| formula | space group | method | longitudinal sound speed of a polycrystal [km/s] | shear sound speed of a polycrystal [km/s] | Debye temperature from the elastic constants [K] |
|---|---|---|---|---|---|
| V2Os7C | P6_3/mmc, #194 | r²SCAN, from the elastic constants | 6.06 | 3.49 | 491 |
| ScSbO4 | Cmmm, #65 | r²SCAN, from the elastic constants | 7.78 | 4.31 | 609 |